{"compound": "rhombohedral Ga7P5Sb2", "space_group": "No. 160", "system": "(10-10) in-plane biaxial strain of -1.5%", "method": "DFT-PBEsol", "out-of-plane strain normal to (10-10) [%]": 1.092}
{"compound": "rhombohedral ordered ScTe0.5S0.5", "space_group": "No. 160", "system": "(10-10) in-plane biaxial strain of +2%", "method": "DFT-r2SCAN", "out-of-plane strain normal to (10-10) [%]": -1.291}